Simulation summary

LAK on r²SCAN geometries gives an O atom (bonded to 1 Ga and 3 Zn; 2.83 Å from the defect) at an O vacancy holding one H (charge -1; as H on metal; the missing O was bonded to 2 Ga and 2 Zn; nearest metals Ga at 1.8 Å, Zn at 2.2 Å, Ga at 2.4 Å, Zn at 3.3 Å and Ga at 3.6 Å) in amorphous In-Ga-Zn oxide (In:Ga:Zn = 1:3:2) (remark: such values missed their lab check; a learned potential made the glass; metals trap two of the electrons, and in HSE06 such forms are almost never as stable as charge +1) a quadrupole coupling C_Q of ¹⁷O of 2.38 MHz.
PBEsol on r²SCAN geometries predicts that Be migration by the vacancy mechanism in RuTi (Pm-3m) (on Ru's site, paired with a vacancy of Ru) (remark: not checked against measurements; a structure wasn't relaxed in its final electronic state; an upper bound; activation energies built on it missed their lab check) has a migration barrier (in all three dimensions) of 3.92 eV.
r²SCAN+rVV10 predicts that the band of the O-H stretch of hydrogen-bonded OH bonded to two Zn (one mode per cell) at the reacting site after the step O-SiH2(NEt2)* + H2O → O-SiH2(OH)* + HNEt2 (earlier: SiH2(NEt2)2 binds at O-H and loses NEt2 as HNEt2) on amorphous InGaZnO₄ with a surface OH density of 6.9 nm⁻² (A_cell = 1.2 nm²) (remark: such values missed their lab check in r2SCAN+rVV10; one small patch, and a learned potential made the glass; the product may have lower forms; rough for a hydrogen-bonded group) has an anharmonic wavenumber (Morse estimate) of 3448 cm-1.
LAK on r²SCAN geometries gives an O atom (bonded to 1 Ga and 3 Zn; 3.98 Å from the defect) at interstitial H (charge -1; as a hydroxyl; nearest metals Zn at 2.2 Å, Zn at 2.4 Å, Zn at 2.4 Å, Zn at 2.4 Å and Zn at 2.7 Å) in amorphous Ga-Zn oxide (Ga:Zn = 1:2) (remark: such values missed their lab check; a learned potential made the glass; metals trap two of the electrons, and in HSE06 such forms are almost never as stable as charge +1; includes a lasting rearrangement of the glass) a quadrupole coupling C_Q of ¹⁷O of -2.97 MHz.
DD-PBE0 gives Si self-diffusion along the Σ3 (111)[1-10] symmetric tilt grain boundary in diamond-cubic Si (defect charge 0) (remark: not checked against measurements; its electronic state is unsure) a formation energy of the Si vacancy of 3.83 eV and a formation energy of the Si self-interstitial of 3.40 eV.
PBEsol on r²SCAN geometries predicts that vacancy-mediated platinum diffusion in Os (P6₃/mmc, No. 194) (substitutional on the Os site, paired with V_Os) (remark: not checked against measurements) has a migration barrier (within the (001) plane) of 3.29 eV, a upper bound on the migration barrier (in all three dimensions) of 3.49 eV, a top of the highest hop in which the guest moves (above the lowest guest-vacancy pair) of 2.59 eV and a solute-vacancy binding energy (positive if they attract) of 0.41 eV.
r²SCAN+rVV10 gives the reaction O-SiF3* + H2O → O-SiF2(OH)* + HF (co-reactant's ligand exchange; following O-H* + SiF4 → O-SiF3* + HF; the grafted Si is bonded to one O of the surface) on α-cristobalite SiO₂(101) at a hydroxyl coverage of 4.9 nm⁻² (one OH per silanol Si) (lateral cell size 1.63 nm²) a length of the new Si-O bond in the product of 1.61 Å and a length of the new H-O bond in the product of 0.98 Å.
r²SCAN+rVV10//rev-vdW-DF2 gives the reaction HCOOH* → CHOH* + O* on Ru(0001) precovered with 1.3 hfac per nm² (1.59 nm² cell, hfac: hexafluoroacetylacetonate) (remark: the same calculation in rev-vdW-DF2 missed its lab check on clean surfaces' barriers) a reverse activation barrier from the separately adsorbed products of 1.69 eV.
harmonic transition-state theory on r²SCAN+rVV10//rev-vdW-DF2 gives the elementary step Co(CH₂CHCH₂)(CO)₃* → Co(CO)₃* + CH₂CHCH₂* over the Si termination of CoSi₂(111) in the presence of preadsorbed cobalt (6.1 atoms/nm²) (lateral cell area: 1.49 nm²) (remark: the same calculation in rev-vdW-DF2 missed its lab check on clean surfaces' barriers; the barrier may be far too high, as the path may not begin at the reactant's lowest pose; may include the slab's own magnetism; a lower path, on which other bonds change too, may exist; only an estimate, as no saddle converged; may be too fast, as any rise to the separated fragments isn't counted) a log10 of the reaction probability per collision from the gas (300 °C) of 0.0.
r²SCAN gives vacancy-mediated iridium diffusion in NbN (P6̄m2, No. 187) (substitutional on the N site, paired with V_N) (remark: not checked against measurements; activation energies built on it missed their lab check) a migration barrier (within the (001) plane) of 3.58 eV, a upper bound on the migration barrier (in all three dimensions) of 4.30 eV and a top of the highest hop in which the guest moves (above the lowest guest-vacancy pair) of 3.58 eV.
r²SCAN+rVV10 with HSE06 band edges predicts that a gold atom occupying an indium lattice site in InSb (best-case growth conditions for incorporation, μ_Au = -0.14 eV and μ_In = -0.4 eV with the elemental standard states as zero) (remark: an unsure finite-size correction; not checked against measurements) has a formation energy with Fermi level at valence band top (charge 0) of 1.48 eV, a formation energy with Fermi level at valence band top (charge -1) of 1.64 eV, a formation energy with Fermi level at valence band top (charge -2) of 2.00 eV and a formation energy with Fermi level in mid gap of 1.46 eV.
HSE06 predicts that a complex of a fluorine atom occupying an oxygen lattice site and a zirconium atom occupying a hafnium lattice site in baddeleyite-type HfO₂ (net charge 0, electron spin 1/2, host O site with 3 bonds to Hf averaging 2.08 Å, symmetry close to C1) has a net spin on all the F atoms of 0.05 electrons, a net spin on all the Hf atoms of 0.16 electrons, a net spin on all the O atoms of 0.25 electrons and a net spin on all the Zr atoms of 0.53 electrons.
r²SCAN gives the recoil ejection of Ta from the surface of bare TaC(100) slab (Ta recoil perpendicular to and away from the surface, site 0.18 Å below the outermost atom, 5 Ta–C surface bonds, cell area 0.79 nm², 0 K) (remark: not checked against measurements) a frozen-atom removal energy (to take neutral Ta far away with every atom frozen) of 12.87 eV.
r²SCAN+rVV10 predicts that the reaction Si-O + NH3 → Si-NH2 + H-O of one molecule with one Si-O bond in non-crystalline HfSiO₄ (scission of a representative 1.62 Å bond, with 4 O around the attacked silicon and 2 Si subtending 138° at the leaving oxygen) (remark: barely checked against measurements; a learned potential made the glass; other bonds change too; probably about 0.2 eV too low, to judge by coupled cluster on molecules; the search is unsure in glasses with a metal; includes the molecule's move from another atom, where it may react more easily) has an activation barrier (from the molecule's lowest state beside the bond) of 2.39 eV.
HSE06 predicts that N on C's site next to O on C's site in C (Fd-3m) (charge 0, spin 1/2, about Cs symmetry) has a net spin on all the C atoms of 0.89 electrons, a net spin on all the N atoms of 0.01 electrons and a net spin on all the O atoms of 0.10 electrons.
r²SCAN+rVV10 predicts that a surface O atom (bonded to H and 2 Al, and to Al of the adsorbate; donating 2 H bonds to O; 0.1 Å below the adsorbate-free surface's top heavy atom; one of 2 alike) beside the adsorbed product of the step O-AlH2(NEtMe2)* + H2O → O-AlH(OH)(NEtMe2)* + H2 (earlier: AlH3(NEtMe2) binds at O-H and loses H as H2) on hydroxylated α-Al₂O₃(0001) (15.3 bridging OH/nm²) (at a coverage of 0.73/nm²) (remark: the product may have lower forms) has a bond length O-H of 0.98 Å, a shortest bond length O-Al of 1.83 Å, a longest bond length O-Al of 2.01 Å, a bond length O-Al (to the adsorbate) of 1.98 Å and a shortest hydrogen-bond length from H to its acceptor (donated to O) of 2.02 Å.
LAK on r²SCAN geometries gives an O atom (bonded to 2 Ga and 2 Zn; 3.05 Å from the defect) at an O vacancy holding one H (charge -1; as H on metal; the missing O was bonded to 2 In and 2 Zn; nearest metals In at 1.7 Å, In at 2.1 Å, Zn at 2.3 Å, Zn at 2.3 Å and In at 3.2 Å) in amorphous In-Ga-Zn oxide (In:Ga:Zn = 4:2:3) (remark: such values missed their lab check; a learned potential made the glass; metals trap two of the electrons, and in HSE06 such forms are almost never as stable as charge +1; the sign means little, as η is near 1) a quadrupole coupling C_Q of ¹⁷O of -2.62 MHz.
rev-vdW-DF2 gives Hf(cyclo[CCHCHCHCH])(N(CH3)2)3 adsorbed on Hf/N-terminated HfN(100) (remark: an adsorbate's ring lies on the surface, and has nearly left its metal) a Hf-C bond length within the adsorbate of 2.24 Å and a longest C-C bond length within the adsorbate of 1.46 Å.
transition-state theory on ωB97M-V//r²SCAN+rVV10 gives the ligand transfer F* + Si(CH3)4 → CH3* + SiF(CH3)3, which hands CH3 to a top Hf atom (originally bonded to 6 F) on HfF₄(1̄11) facet (A = 1.78 nm² per surface cell) (remark: r2SCAN+rVV10 missed its lab check on barriers) a log10 of the rate constant of crossing the barrier in s⁻¹ (from the adsorbed state, 150 °C) of -3.3, a log10 of the rate constant of crossing the barrier in s⁻¹ (from the adsorbed state, 250 °C) of -0.4 and a log10 of the rate constant of crossing the barrier in s⁻¹ (from the adsorbed state, 350 °C) of 1.7.
r²SCAN+rVV10 gives a surface O atom (bonded to 2 La, and to W of the adsorbate; 0.2 Å above the adsorbate-free surface's top heavy atom) beside the adsorbed product of the step O-H* + WF6 → O-WF5* + HF on hydroxylated h-La₂O₃(0001) with 10.0 OH nm⁻² (at a coverage of 0.83/nm²) (remark: one of several forms of this termination; the surface is metastable, as it has a lower form; the product may have lower forms) a shortest bond length O-La of 2.54 Å, a longest bond length O-La of 2.66 Å and a bond length O-W (to the adsorbate) of 1.80 Å.
HSE06 on r²SCAN geometries predicts that a Ga atom (bonded to 5 O; 4.00 Å from the defect) at an O vacancy (charge +2; the missing O was bonded to 3 Ga; nearest metals Ga at 1.9 Å, Ga at 2.2 Å, Ga at 2.9 Å, Ga at 3.0 Å and Ga at 3.2 Å) in amorphous Ga₂O₃ (a-Ga₂O₃) (remark: such values missed their lab check; a learned potential made the glass; includes a lasting rearrangement of the glass) has a quadrupole coupling C_Q of ⁷¹Ga of 8.5 MHz.
HSE06-D3(BJ)//r²SCAN+rVV10 predicts that the reaction HfBr3* + F* + HBr(g) → HfBr4* + HF(g) at a top Hf atom (originally bonded to 6 F; already out on the surface, 6.3 Å from its lattice site) on fluorine-terminated m-HfO₂(1̄11) with a F surface density of 18.3 nm⁻² (rebuilt surface structure, A_cell = 1.31 nm²) (remark: not checked against measurements; a state may be metastable; the surface has many rebuilt forms, and lower ones may exist; the surface is metastable, as it has a lower form) has a reaction energy of the ligand's uptake of 0.33 eV.
HSE06-D3(BJ)//r²SCAN+rVV10 gives the etch step *Al + *NH + HF(g) + NH3(g) → *Al-F + *NH-H + NH3(g) (HF splitting its H-F bond over Al and NH, with NH3 as the proton's relay) on (NH₂ + H)/AlN(101̄0) (1 NH₂ per top Al site, 1 H per top N site) (0.93 nm² slab model) (remark: not checked against measurements; a barrierless path may exist; a higher saddle may lie on the way; other bonds change too; the saddle covers only a later part of the step; the saddle covers only part of the step) a reverse barrier (from an intermediate) of 0.61 eV.
PBE0-D3(BJ)//ωB97X-D3(BJ) predicts that the gas-phase protolysis Al(C2H5)F2 + HF → AlF3 + C2H6 (remark: the same calculation in ωB97M-V missed its lab check on activation energies) has an activation enthalpy at 298 K (from separated reactants, singlet path) of -28.6 kJ/mol.
r²SCAN gives Bi on N's site in TaN (P-62m) (remark: not checked against measurements; may not be converged with the cell's size) a solution energy (against bulk Bi and N2) of 13.36 eV.
ωB97X-D3(BJ) gives the GeH₃ + HF abstraction channel of the gas-phase F + GeH₄ reaction a F-H distance (new bond in the second product) of 0.93 Å, a F-H Mayer bond order (new bond in the second product) of 0.97 and a Hirshfeld charge on the F in the second product of -0.22 e.
r²SCAN ΔSCF on r²SCAN+rVV10 geometries predicts that a C atom (in C6H16NSi; bonded to H, N and 2 C; one of 2 alike) of reacted SiH3(NiPr2) (split into C6H16NSi (on Cu and O) and H (on Cu)) on bare Cu₂O (111) substrate (at a coverage of 0.81/nm²) (remark: not checked against measurements; another termination may be more stable; the surface is metastable, as it has a lower form; includes a rearrangement of the slab; other products may be lower; less sure, as electrons probably drifted into a level that the hole pulls down) has a core-level C 1s binding-energy shift (relative to C bonded to H, N and 2 C in gaseous SiH3(NiPr2)) of 0.09 eV and a final-state (screening) part of the C 1s shift (relative to C bonded to H, N and 2 C in gaseous SiH3(NiPr2)) of -1.43 eV.
PBEsol predicts that ZB ZnS containing 25% magnesium (cation basis) (fully relaxed, single Zn₃₆Mg₁₂S₄₈ SQS) (remark: not checked against measurements) has a lattice constant a of 5.429 Å.
LC-ωPBE-D3(BJ)/SMD//B3LYP-D4 gives the aqueous oxidation of the Si-Si bond of SiH(SiH3)2-SiH3 (a cluster model of silicon) by H2O2 (4 further explicit waters, etchant at 1 mol/L, an alternative to the lowest path found, one-step oxidation) (remark: this method missed its lab check) a Gibbs energy barrier at 25 °C (largest rise from the reactants or any minimum reached first) of 157.7 kJ/mol.
harmonic transition-state theory on r²SCAN+rVV10//rev-vdW-DF2 gives the SiCl₃–Cl bond-breaking step SiCl₄* → SiCl₃* + Cl* on Si-terminated NiSi₂(111) with 1.7 PF₃ nm⁻² preadsorbed (lateral cell area: 1.15 nm²) (remark: the same calculation in rev-vdW-DF2 missed its lab check on clean surfaces' barriers; only an estimate, as no saddle converged; may be too fast, as any rise to the separated fragments isn't counted) a log10 of the forward rate constant in s⁻¹ (200 °C) of 5.7, a log10 of the forward rate constant in s⁻¹ (300 °C) of 6.8 and a log10 of the forward rate constant in s⁻¹ (400 °C) of 7.6.
HISS gives the fluorine-on-oxygen substitutional defect in amorphous indium-gallium-zinc oxide (In:Ga:Zn molar ratio of 1:4:1) (O site, d(Ga–O) = 1.81, 1.93, 1.94 Å in the defect-free cell, E_F = E_CBM, chemical potentials from ½F₂ and ½O₂) (remark: a learned potential made the glass; not checked against measurements; one site in one model) a formation energy (charge +1) of 0.04 eV.
HSE06 predicts that an O atom (bonded to 1 Zn at 1.94 Å and 3 In at 2.13 to 2.21 Å; 3.2 Å from the defect's centre; 3.0 Å into the amorphous InGaZnO4 from the interface) at an O vacancy with added N (charge -1; 0.1 Å into the amorphous InGaZnO4 from the interface) in a stack of amorphous InGaZnO₄ with an amorphous Al₂O₃ overlayer (remark: one small model of the interface; includes a wider rearrangement of the stack) has an intrinsic-atomic-orbital (IAO) charge of O (ground state) of -0.95 e.